Calculated properties

## L12 NbRh3, (111)-plane biaxial strain: -3%
DFT (r2SCAN) results
minimum optical phonon frequency ω_min at the Γ point (imaginary modes negative): 138.3 cm-1